Relaxed structures from a DFT study of these cases:
- an O vacancy with added F near the interface of monoclinic HfO2(001) on amorphous SiO2
- an O vacancy near the interface of monoclinic HfO2(001) on amorphous SiO2

They can include metastable forms and reference structures, such as a clean host or a free molecule. Learned potentials proposed many of the starting structures, and made any amorphous part.

A periodic cell (FHf50O177Si39, charge +1), relaxed in HSE06:
267
Lattice="11.4649 0 0 0.1224 11.5557 0 0 0 26.6217" pbc="T T T"
O 0.546 4.077 0.038
O 10.499 1.829 0.097
O 2.88 8.643 0.093
O 7.941 8.842 0.103
O 3.456 11.322 0.096
O 1.182 6.735 0.214
O 6.131 4.146 0.306
O 2.782 2.292 0.512
O 9.644 5.276 0.532
O 0.587 9.302 0.509
O 7.454 0.261 0.603
Hf 5.689 11.399 0.644
O 5.447 7.008 0.754
Hf 3.538 6.774 0.935
Hf 9.995 9.009 0.962
Hf 0.783 2.222 1.211
Hf 7.742 4.482 1.229
Hf 9.118 0.787 1.393
Hf 4.704 3.183 1.381
Hf 2.396 10.092 1.548
Hf 0.119 5.576 1.57
Hf 6.806 8 1.659
O 1.19 0.31 1.79
O 8.296 2.681 1.812
O 3.596 4.894 1.761
O 5.825 9.733 1.877
O 10.619 7.345 2.005
O 5.45 1.441 2.363
O 7.726 6.162 2.442
O 10.112 10.686 2.397
O 0.886 3.766 2.535
O 3.263 8.344 2.565
O 10.81 1.732 2.738
O 8.6 8.662 2.713
O 6.288 4.009 2.819
O 1.65 6.257 2.828
O 3.823 10.945 2.809
O 3.507 2.831 3.222
O 10.304 5.1 3.22
O 8.121 0.545 3.269
O 1.219 9.72 3.261
O 5.873 7.575 3.481
Hf 0.313 11.536 3.647
Hf 7.115 2.27 3.669
Hf 2.592 4.601 3.683
Hf 9.471 6.952 3.688
Hf 4.812 9.334 3.743
Hf 3.941 1.04 4.027
Hf 10.831 3.338 4.139
Hf 6.29 5.678 4.145
Hf 1.744 7.919 4.115
Hf 8.64 10.293 4.085
O 1.91 0.75 4.438
O 8.829 3.003 4.513
O 4.294 5.372 4.469
O 6.628 10.031 4.453
O 11.199 7.538 4.571
O 5.83 1.3 5.042
O 1.271 3.613 5.101
O 8.18 5.916 5.093
O 3.606 8.235 5.149
O 10.514 10.537 5.053
O 11.127 1.451 5.355
O 6.572 3.755 5.386
O 2.035 6.049 5.413
O 8.923 8.371 5.363
O 4.351 10.7 5.37
O 3.561 2.029 5.899
O 10.458 4.379 5.935
O 1.33 8.972 5.912
O 8.249 11.3 5.918
O 5.92 6.569 6.028
Hf 1.568 1.704 6.29
Hf 8.451 4.029 6.322
Hf 3.9 6.326 6.347
Hf 10.825 8.598 6.322
Hf 6.253 10.953 6.289
Hf 9.869 0.408 6.71
Hf 5.282 2.726 6.709
Hf 7.656 7.335 6.748
Hf 3.064 9.644 6.738
Hf 0.735 5.021 6.766
O 4.316 4.499 7.139
O 6.65 9.102 7.07
O 2.117 11.438 7.108
O 8.963 2.237 7.177
O 11.302 6.829 7.238
O 6.168 1.03 7.688
O 1.605 3.32 7.719
O 8.513 5.642 7.727
O 3.941 7.933 7.737
O 10.838 10.259 7.659
O 0.056 1.244 7.993
O 6.98 3.59 7.994
O 2.399 5.874 8.033
O 9.328 8.155 8.012
O 4.741 10.505 7.973
O 8.769 0.062 8.504
O 4.212 2.387 8.532
O 1.953 9.264 8.508
O 11.084 4.642 8.593
O 6.6 7.018 8.635
Hf 7.864 1.849 8.917
Hf 5.61 8.781 8.904
Hf 1.046 11.082 8.931
Hf 3.258 4.159 8.961
Hf 10.19 6.464 9.021
Hf 4.664 0.59 9.32
Hf 9.38 9.808 9.297
Hf 0.089 2.83 9.393
Hf 7.038 5.188 9.364
Hf 2.416 7.493 9.381
O 7.366 9.488 9.647
O 2.683 0.179 9.768
O 5.037 4.917 9.802
O 0.468 7.017 9.941
O 9.558 2.36 9.974
O 11.213 10.036 10.229
O 6.567 0.846 10.307
O 1.934 3.129 10.317
O 8.902 5.33 10.291
O 4.318 7.737 10.328
O 0.413 0.93 10.619
O 7.224 3.333 10.581
O 2.781 5.56 10.633
O 5.121 10.178 10.583
O 9.603 7.873 10.767
O 4.279 1.69 11.068
O 2.005 8.822 11.07
O 8.95 10.902 11.061
O 11.152 3.881 11.23
Hf 9.109 3.724 11.508
Hf 4.708 5.93 11.545
O 6.694 6.179 11.47
Hf 7.08 10.425 11.452
Hf 2.309 1.189 11.595
Hf 11.503 8.15 11.717
Hf 3.682 9.383 11.814
Hf 6.044 2.173 11.886
Hf 1.457 4.581 11.991
Hf 10.697 11.379 11.965
Hf 8.312 7.115 12.444
O 7.276 8.794 12.439
O 3.268 11.167 12.413
O 5.082 3.991 12.47
O 1.473 6.843 12.611
O 2.54 2.986 12.839
O 11.058 9.708 12.798
O 6.112 0.142 12.88
O 7.875 2.536 12.946
O 3.996 7.662 12.937
O 9.133 5.022 13.045
O 0.769 0.567 13.111
O 10.418 7.039 13.171
O 3.289 5.312 13.289
O 9.312 0.487 13.42
Si 3.928 3.501 13.574
O 0.355 4.799 13.589
Si 2.739 6.832 13.605
O 4.764 1.956 13.692
F 10.188 2.771 13.895
Si 10.446 5.542 13.914
Si 8.882 1.862 14.074
O 1.793 9.759 14.213
Si 5.308 0.509 14.252
O 8.076 7.038 14.422
Si 1.077 11.25 14.456
O 4.409 11.017 14.905
O 3.911 3.739 15.139
O 2.464 7.373 15.095
O 11.166 11.02 15.28
O 6.351 0.719 15.426
O 1.974 0.462 15.459
O 10.27 5.286 15.501
O 9.284 9.072 15.535
O 8.421 2.066 15.616
Si 1.876 8.819 15.554
Si 8.374 7.744 15.83
O 0.393 8.688 16.141
Si 10.617 9.75 16.128
Si 3.321 11.181 16.116
Si 7.029 1.767 16.431
O 6.956 8.053 16.509
O 2.842 9.682 16.537
O 6.104 3.095 16.551
Si 4.646 3.821 16.561
O 4.78 5.402 16.807
Si 10.286 5.775 17.045
O 9.136 6.905 17.013
O 3.728 0.491 17.359
O 0.27 6.393 17.402
O 3.625 3.125 17.591
O 10.295 10.22 17.614
O 4.707 7.917 17.707
O 7.176 1.054 17.869
Si 6.221 8.504 17.855
O 6.438 10.097 17.869
Si 4.279 6.378 17.992
O 10.048 4.667 18.234
O 2.707 6.238 18.217
Si 3.226 1.735 18.297
O 1.648 1.623 18.589
Si 1.201 6.45 18.717
Si 7.085 11.263 18.782
Si 10.113 10.694 19.131
O 10.832 0.486 19.335
O 5.079 5.846 19.283
O 6.753 7.883 19.271
O 8.532 10.896 19.401
O 1.115 7.859 19.47
O 4.044 1.696 19.666
Si 10.788 4.415 19.69
O 0.676 5.306 19.723
Si 0.531 1.501 19.769
O 11.242 2.902 19.938
O 6.005 11.391 19.967
Si 6.244 6.589 20.106
O 10.718 9.583 20.133
O 7.472 5.585 20.339
Si 0.708 8.986 20.52
O 1.875 10.121 20.463
Si 4.85 0.803 20.727
O 9.842 4.818 20.94
O 1.27 1.017 21.144
O 5.836 1.769 21.538
O 5.542 6.914 21.541
O 3.716 0.007 21.592
Si 8.381 5.042 21.56
Si 2.238 11.246 21.585
O 5.25 4.26 21.953
O 7.76 3.632 22.125
O 0.622 8.457 22.051
Si 6.257 3.062 22.373
Si 5.066 5.751 22.564
O 8.358 6.184 22.733
O 1.715 10.629 23.014
O 3.569 5.864 23.096
Si 0.772 9.332 23.402
O 6.063 2.541 23.906
O 6.027 5.824 23.862
O 10.792 9.796 23.938
Si 7.418 6.595 24.003
O 10.152 0.686 24.324
O 1.698 4.715 24.328
O 7.139 8.158 24.252
O 11.267 2.968 24.406
Si 3.214 5.192 24.534
O 8.295 10.405 24.483
O 3.537 1.431 24.582
O 1.354 8.413 24.596
O 10.696 5.474 24.759
Si 9.824 10.751 24.787
Si 4.803 2.449 24.89
O 4.109 3.893 24.921
Si 0.342 4.351 25.05
Si 11.107 1.601 25.2
O 8.137 6.015 25.342
Si 7.289 9.409 25.278
O 1.138 1.066 25.686
O 3.442 6.223 25.699
O 5.954 10.191 25.695
Si 9.685 6.191 25.783
Si 2.776 1.092 25.974
O 10.144 7.697 26.015
Si 1.384 8.213 26.19
O 5.203 1.829 26.359
O 9.978 10.75 26.408

A periodic cell (FHf50O177Si39, net moment 1 μB), relaxed in HSE06:
267
Lattice="11.4649 0 0 0.1224 11.5557 0 0 0 26.6217" pbc="T T T"
O 0.532 4.083 0.024
O 10.486 1.839 0.075
O 2.883 8.646 0.061
O 7.947 8.858 0.106
O 3.45 11.322 0.073
O 1.203 6.726 0.202
O 6.132 4.152 0.281
O 2.777 2.297 0.493
O 9.642 5.279 0.534
O 0.591 9.298 0.488
O 7.451 0.262 0.614
O 5.479 7.018 0.73
Hf 5.681 11.414 0.666
Hf 3.568 6.786 0.895
Hf 10.001 9.018 0.957
Hf 0.776 2.236 1.19
Hf 7.736 4.496 1.219
Hf 9.122 0.798 1.386
Hf 4.711 3.196 1.361
Hf 2.407 10.1 1.527
Hf 0.134 5.589 1.566
O 1.189 0.315 1.749
O 3.608 4.916 1.727
Hf 6.832 7.997 1.667
O 8.297 2.693 1.783
O 5.855 9.731 1.866
O 10.632 7.357 1.987
O 5.468 1.458 2.338
O 7.751 6.168 2.449
O 10.126 10.696 2.378
O 0.91 3.778 2.515
O 3.289 8.357 2.538
O 10.818 1.755 2.707
O 8.622 8.672 2.717
O 6.298 4.031 2.801
O 1.665 6.274 2.818
O 3.861 10.97 2.752
O 3.547 2.865 3.202
O 10.351 5.138 3.232
O 8.159 0.572 3.283
O 1.258 9.747 3.251
O 5.894 7.587 3.476
Hf 0.216 0.007 3.621
Hf 7.149 2.306 3.664
Hf 2.624 4.629 3.668
Hf 9.506 6.977 3.7
Hf 4.84 9.354 3.718
Hf 3.977 1.061 4
Hf 10.86 3.361 4.128
Hf 1.777 7.938 4.107
Hf 8.67 10.307 4.087
Hf 6.328 5.693 4.157
O 1.938 0.807 4.372
O 6.658 10.044 4.432
O 8.855 3.079 4.46
O 4.328 5.398 4.455
O 11.233 7.591 4.541
O 5.869 1.321 5.011
O 10.552 10.574 5.023
O 1.314 3.652 5.072
O 8.229 5.94 5.104
O 3.653 8.259 5.135
O 11.154 1.484 5.296
O 4.38 10.733 5.315
O 6.608 3.786 5.364
O 2.076 6.088 5.395
O 8.968 8.388 5.386
O 3.6 2.053 5.871
O 1.373 8.97 5.906
O 8.289 11.263 5.939
O 10.508 4.356 5.956
O 5.974 6.581 6.041
Hf 1.599 1.759 6.24
Hf 8.486 4.068 6.324
Hf 3.943 6.352 6.346
Hf 10.868 8.626 6.331
Hf 6.282 10.96 6.274
Hf 9.909 0.454 6.668
Hf 5.319 2.754 6.691
Hf 3.124 9.668 6.711
Hf 0.78 5.082 6.759
Hf 7.714 7.339 6.791
O 8.901 2.222 7.044
O 2.129 11.452 6.988
O 4.369 4.532 7.119
O 6.704 9.102 7.058
O 11.274 6.844 7.181
O 6.216 1.056 7.634
O 10.869 10.299 7.624
O 1.653 3.36 7.682
O 4.016 7.959 7.738
O 8.587 5.646 7.766
O 0.106 1.31 7.892
O 4.8 10.525 7.899
O 6.995 3.645 7.989
O 2.471 5.915 8.009
O 9.366 8.191 8.099
O 8.89 0.163 8.533
O 4.29 2.44 8.512
O 2.046 9.326 8.48
O 11.219 4.749 8.618
O 6.677 7.029 8.684
Hf 1.119 11.133 8.812
Hf 7.894 1.929 8.892
Hf 5.671 8.802 8.911
Hf 3.318 4.198 8.956
Hf 10.238 6.487 9.073
Hf 4.754 0.614 9.272
Hf 0.162 2.898 9.325
Hf 9.353 9.918 9.285
Hf 7.051 5.185 9.445
Hf 2.554 7.553 9.39
O 2.735 0.288 9.584
O 7.4 9.589 9.611
O 9.611 2.682 9.668
O 0.561 7.178 9.777
O 5.047 4.896 9.873
O 6.643 0.869 10.231
O 11.285 10.071 10.178
O 2.02 3.173 10.281
O 8.897 5.396 10.407
O 4.465 7.726 10.377
O 0.465 0.943 10.469
O 5.151 10.232 10.479
O 7.335 3.305 10.574
O 2.771 5.621 10.655
O 4.356 1.61 11.048
O 9.816 7.679 10.952
O 2.174 8.788 11.053
O 8.987 10.817 11.15
O 11.251 3.855 11.233
Hf 2.352 1.184 11.451
Hf 0.257 8.315 11.545
Hf 9.223 3.645 11.557
O 6.658 6.037 11.575
Hf 7.026 10.412 11.558
Hf 4.628 5.895 11.67
Hf 10.806 11.38 11.781
Hf 6.168 2.161 11.892
Hf 3.931 9.446 11.931
F 9.674 1.617 11.98
Hf 1.528 4.509 12.045
O 7.429 8.628 12.197
Hf 8.351 6.938 12.309
O 3.004 11.094 12.259
O 4.992 3.883 12.571
O 1.183 6.895 12.71
O 11.01 9.691 12.727
O 6.742 0.482 12.845
O 2.554 2.826 12.775
O 3.857 7.629 12.943
O 9.587 5.134 13.027
O 0.654 0.611 13.086
O 7.791 2.94 13.094
O 5.446 10.23 13.127
O 3.132 5.381 13.258
O 4.823 1.641 13.603
Si 3.967 3.051 13.563
Si 2.557 6.865 13.604
O 0.585 4.556 13.776
Si 5.445 0.076 14.073
O 10.068 2.912 14.215
Si 10.534 4.47 14.237
O 1.656 9.824 14.248
Si 8.628 2.153 14.315
O 8.459 7.117 14.301
Si 0.953 11.318 14.447
O 4.297 11.175 15.032
O 3.649 3.442 15.056
O 2.29 7.42 15.097
O 10.962 11.101 15.152
O 6.46 0.393 15.331
O 1.791 0.473 15.543
Si 1.752 8.878 15.577
O 9.17 9.206 15.705
O 8.011 2.377 15.813
O 10.371 4.944 15.754
Si 8.495 7.727 15.78
O 0.271 8.818 16.213
Si 10.527 9.916 16.174
Si 3.194 11.211 16.157
Si 6.746 1.542 16.419
O 7.011 7.827 16.406
Si 4.264 3.561 16.53
O 5.581 2.646 16.627
O 2.752 9.683 16.56
O 4.524 5.14 16.703
O 9.301 6.891 16.931
Si 10.373 5.715 17.16
O 3.53 0.421 17.495
O 0.368 6.332 17.486
O 3.161 3.05 17.59
O 4.741 7.669 17.576
O 10.322 10.557 17.627
Si 6.238 8.289 17.737
O 6.373 9.884 17.834
O 7.033 0.854 17.85
Si 4.29 6.154 17.933
Si 2.996 1.656 18.39
O 10.049 4.75 18.444
O 2.776 6.124 18.422
O 1.452 1.426 18.776
Si 1.264 6.421 18.826
Si 6.954 11.079 18.756
O 5.246 5.583 19.103
O 6.792 7.692 19.158
Si 10.004 10.711 19.192
O 8.4 10.728 19.41
O 1.198 7.874 19.496
O 10.58 0.508 19.713
O 3.944 1.728 19.686
Si 10.812 4.456 19.866
O 0.697 5.346 19.888
O 5.836 11.276 19.905
Si 0.38 1.463 19.989
Si 6.285 6.413 20.005
O 10.674 9.493 20.022
O 11.232 2.933 20.088
O 7.534 5.482 20.37
Si 0.675 8.996 20.498
O 1.779 10.192 20.491
Si 4.785 0.78 20.683
O 9.894 4.831 21.141
O 1.171 1.028 21.353
O 5.484 6.782 21.383
O 5.86 1.708 21.45
O 3.662 0.029 21.61
Si 8.389 5.003 21.648
Si 2.191 11.255 21.657
O 5.24 4.182 21.939
O 0.562 8.47 22.032
O 7.755 3.586 22.183
Si 6.251 2.983 22.338
Si 5.042 5.692 22.494
O 8.322 6.181 22.778
O 3.547 5.818 23.037
O 1.736 10.569 23.073
Si 0.748 9.299 23.406
O 5.98 5.845 23.806
O 6.027 2.448 23.86
O 10.779 9.787 23.946
Si 7.369 6.597 24.03
O 10.142 0.685 24.306
O 1.685 4.735 24.33
O 7.1 8.16 24.28
O 11.263 2.972 24.388
Si 3.214 5.186 24.501
O 8.285 10.402 24.479
O 3.507 1.421 24.565
O 1.32 8.352 24.581
O 10.66 5.465 24.75
Si 9.813 10.754 24.782
Si 4.781 2.424 24.863
O 4.109 3.881 24.874
Si 0.324 4.358 25.038
Si 11.096 1.605 25.182
Si 7.276 9.422 25.292
O 8.095 6.013 25.369
O 1.124 1.069 25.67
O 3.472 6.224 25.655
O 5.948 10.21 25.704
Si 9.66 6.189 25.784
Si 2.76 1.09 25.963
O 10.127 7.692 26.008
Si 1.385 8.203 26.178
O 5.191 1.83 26.338
O 9.976 10.76 26.4

A periodic cell (FHf50O177Si39, charge -1), relaxed in HSE06:
267
Lattice="11.4649 0 0 0.1224 11.5557 0 0 0 26.6217" pbc="T T T"
O 0.532 4.094 0.049
O 10.508 1.838 0.098
O 2.884 8.662 0.096
O 7.947 8.844 0.095
O 3.467 11.34 0.09
O 1.19 6.749 0.214
O 6.171 4.171 0.302
O 2.789 2.315 0.509
O 9.644 5.313 0.513
O 0.596 9.325 0.521
O 7.468 0.268 0.615
Hf 5.7 11.42 0.68
O 5.453 7.041 0.758
Hf 3.546 6.801 0.961
Hf 10.002 9.033 0.976
Hf 0.792 2.249 1.22
Hf 7.768 4.506 1.248
Hf 9.132 0.808 1.409
Hf 4.742 3.212 1.395
Hf 0.137 5.604 1.586
Hf 2.418 10.12 1.56
Hf 6.825 8.01 1.676
O 1.208 0.337 1.774
O 8.32 2.701 1.8
O 3.628 4.918 1.752
O 5.862 9.753 1.882
O 10.635 7.371 1.995
O 5.482 1.464 2.357
O 10.137 10.709 2.393
O 0.919 3.794 2.536
O 7.75 6.189 2.452
O 3.295 8.379 2.568
O 10.829 1.763 2.726
O 8.623 8.69 2.713
O 6.312 4.036 2.817
O 1.692 6.293 2.809
O 3.867 10.985 2.782
O 3.561 2.877 3.225
O 10.335 5.141 3.213
O 8.157 0.581 3.282
O 1.262 9.766 3.271
O 5.898 7.608 3.486
Hf 0.225 0.027 3.657
Hf 7.157 2.314 3.69
Hf 2.634 4.643 3.695
Hf 9.507 6.996 3.711
Hf 4.847 9.376 3.754
Hf 3.981 1.077 4.038
Hf 10.869 3.376 4.149
Hf 1.782 7.957 4.138
Hf 8.674 10.322 4.107
Hf 6.327 5.713 4.174
O 1.947 0.817 4.404
O 8.864 3.074 4.48
O 4.334 5.415 4.468
O 6.663 10.061 4.452
O 11.237 7.594 4.553
O 5.876 1.347 5.032
O 10.559 10.587 5.044
O 1.321 3.671 5.089
O 8.227 5.965 5.099
O 3.657 8.288 5.157
O 11.166 1.5 5.324
O 4.39 10.757 5.345
O 6.618 3.809 5.374
O 2.088 6.115 5.39
O 8.967 8.417 5.363
O 3.608 2.071 5.899
O 10.504 4.422 5.913
O 1.377 8.998 5.919
O 8.294 11.311 5.925
O 5.968 6.622 6.035
Hf 1.603 1.761 6.288
Hf 8.495 4.087 6.336
Hf 10.863 8.66 6.346
Hf 6.291 10.992 6.303
Hf 3.941 6.394 6.374
Hf 9.915 0.453 6.719
Hf 5.332 2.783 6.721
Hf 0.78 5.101 6.765
Hf 7.711 7.378 6.792
Hf 3.112 9.698 6.76
O 2.136 11.477 7.035
O 8.952 2.253 7.082
O 4.382 4.566 7.128
O 6.723 9.152 7.087
O 11.335 6.897 7.205
O 6.223 1.08 7.656
O 1.667 3.387 7.7
O 8.573 5.683 7.741
O 10.895 10.31 7.653
O 4.007 7.989 7.757
O 0.114 1.328 7.931
O 4.804 10.553 7.926
O 7.028 3.653 7.979
O 2.46 5.943 8.017
O 9.372 8.221 8.029
O 8.852 0.127 8.519
O 4.303 2.47 8.535
O 11.142 4.738 8.507
O 2.034 9.351 8.523
O 6.662 7.061 8.654
Hf 7.924 1.917 8.898
Hf 5.678 8.837 8.932
Hf 1.081 11.159 8.909
Hf 3.34 4.242 8.966
Hf 10.255 6.542 9.058
Hf 4.733 0.641 9.307
Hf 0.194 2.962 9.347
Hf 7.101 5.233 9.427
Hf 9.404 9.871 9.384
Hf 2.494 7.584 9.452
O 2.733 0.313 9.631
O 9.658 2.562 9.745
O 7.408 9.544 9.712
O 5.096 4.922 9.854
O 0.537 7.146 9.892
O 11.266 10.158 10.231
O 6.641 0.887 10.259
O 2.049 3.201 10.297
O 8.942 5.487 10.363
O 4.444 7.769 10.382
O 0.483 1.005 10.542
O 7.348 3.363 10.54
O 5.154 10.256 10.504
O 2.846 5.641 10.618
O 9.715 7.957 10.734
O 11.297 4.221 11.035
O 4.376 1.618 11.087
O 2.112 8.808 11.116
O 8.957 10.995 11.13
Hf 2.344 1.223 11.507
Hf 9.283 3.685 11.508
O 6.713 6.14 11.503
Hf 4.726 5.937 11.624
Hf 7.051 10.43 11.605
Hf 0.122 8.275 11.724
Hf 6.244 2.167 11.867
Hf 3.868 9.461 11.89
Hf 10.592 0.026 11.955
Hf 1.558 4.623 12.001
F 10.476 2.202 12.24
O 2.99 11.124 12.282
Hf 8.431 7.024 12.358
O 7.535 8.748 12.376
O 5.126 3.842 12.551
O 1.465 6.855 12.601
O 11.016 9.83 12.746
O 8.061 2.623 12.842
O 2.589 2.9 12.808
O 7.007 0.512 12.966
O 4.021 7.685 12.974
O 9.278 4.967 13.056
O 5.39 10.384 13.103
O 0.695 0.609 13.238
O 3.318 5.374 13.249
O 10.485 7.049 13.172
Si 4.036 3.087 13.53
O 4.818 1.589 13.608
O 0.417 4.711 13.595
Si 2.744 6.861 13.583
Si 8.472 1.181 13.671
Si 10.554 5.544 13.902
Si 5.096 0.02 14.202
O 8.045 6.893 14.345
O 1.632 9.773 14.293
Si 0.843 11.224 14.53
O 3.877 3.495 15.045
O 3.908 11.118 15.012
O 2.374 7.362 15.077
O 10.845 10.924 15.186
O 8.131 1.612 15.269
O 6.102 0.148 15.451
O 10.4 5.323 15.506
Si 1.695 8.756 15.561
O 9.051 8.982 15.575
O 1.521 0.351 15.786
Si 8.227 7.587 15.763
O 0.171 8.573 16.043
Si 10.414 9.654 16.078
Si 6.865 1.328 16.236
Si 2.959 11.107 16.29
O 6.781 7.858 16.411
O 5.948 2.673 16.455
Si 4.575 3.536 16.484
O 2.576 9.56 16.669
O 4.755 5.111 16.793
O 8.974 6.757 16.975
Si 10.227 5.748 17.05
O 3.48 2.946 17.508
O 3.46 0.296 17.573
O 0.112 6.474 17.567
O 10.213 10.148 17.586
O 7.177 0.751 17.726
O 4.582 7.665 17.651
Si 6.085 8.284 17.781
Si 4.185 6.114 17.928
O 6.298 9.867 17.913
O 2.602 5.989 18.125
O 10.01 4.577 18.197
Si 3.072 1.655 18.365
O 1.497 1.64 18.694
Si 7.012 11.061 18.734
Si 1.167 6.319 18.764
Si 10.034 10.527 19.121
O 6.661 7.645 19.171
O 4.944 5.636 19.272
O 10.725 0.326 19.427
O 8.441 10.668 19.412
O 1.256 7.673 19.624
O 3.96 1.719 19.698
Si 10.702 4.315 19.668
O 0.644 5.119 19.712
Si 0.374 1.409 19.836
O 5.935 11.369 19.898
O 11.015 2.777 19.998
Si 6.13 6.4 20.045
O 10.71 9.369 20.037
O 7.36 5.408 20.311
Si 0.707 8.87 20.527
O 1.814 10.065 20.466
Si 4.802 0.775 20.69
O 9.78 4.82 20.903
O 1.162 0.945 21.194
O 5.805 1.711 21.529
Si 8.319 4.986 21.536
O 5.471 6.817 21.476
Si 2.189 11.195 21.58
O 3.786 11.524 21.552
O 5.224 4.198 22.003
O 7.745 3.573 22.145
O 0.577 8.42 22.081
Si 6.24 2.994 22.378
Si 5.039 5.707 22.569
O 8.293 6.178 22.66
O 1.717 10.579 23.022
O 3.549 5.842 23.112
Si 0.751 9.308 23.417
O 6.069 2.477 23.91
O 6.011 5.855 23.851
O 10.777 9.8 23.937
Si 7.41 6.618 23.966
O 7.138 8.182 24.231
O 10.159 0.694 24.322
O 11.244 2.988 24.416
O 1.72 4.674 24.362
O 8.292 10.422 24.486
O 3.541 1.446 24.591
Si 3.224 5.186 24.567
O 1.341 8.405 24.612
O 10.727 5.509 24.752
Si 9.821 10.763 24.792
Si 4.816 2.444 24.907
O 4.154 3.904 24.926
Si 0.34 4.361 25.064
Si 11.108 1.612 25.204
O 8.169 6.043 25.276
Si 7.287 9.422 25.284
O 1.145 1.083 25.669
O 3.449 6.228 25.717
O 5.959 10.209 25.707
Si 9.701 6.226 25.767
Si 2.778 1.109 25.983
O 10.158 7.731 26.004
Si 1.386 8.231 26.209
O 5.219 1.845 26.374
O 9.986 10.764 26.406
